DFT results

We ran DD-RSH-CAM on the Mn_Ga defect in GaAl3P4 [No. 215] (ordered alloy) and found that its distance from the Mn atom to its nearest neighbour, P (charge +1) is 2.45 Å, its displacement of the Mn atom from the lattice site (charge +1) is 0.02 Å, its distance from the Mn atom to its nearest neighbour, P (charge 0) is 2.46 Å, its displacement of the Mn atom from the lattice site (charge 0) is 0.00 Å, its distance from the Mn atom to its nearest neighbour, P (charge -1) is 2.48 Å and its displacement of the Mn atom from the lattice site (charge -1) is 0.00 Å.